Compound  Symmetry  Theory  Result
BaMn$_3$(PO$_4$)$_3$  Imma  r2SCAN+U  other spins edge below the valence band top 1.35 eV; other spins edge above the conduction band bottom 2.95 eV
Ba$_3$GaAs  C2/m  r2SCAN+rVV10  states at the Fermi level per eV per atom of its element (Ba 5d) 0.22; states at the Fermi level per eV per atom of its element (Ga 4s) 0.012; states at the Fermi level per eV per atom of its element (Ga 4p) 0.23; states at the Fermi level per eV per atom of its element (As 4s) 0.007; states at the Fermi level per eV per atom of its element (As 4p) 0.039
Ca$_3$Y$_3$Pt$_4$  Amm2  DFT (r2SCAN)  reflectance (450 nm) 44 %; reflectance (550 nm) 47 %; reflectance (633 nm) 55 %; reflectance (650 nm) 56 %
La2Au5Sn3  C2/c  DFT (r2SCAN)  formation energy -0.65 eV/atom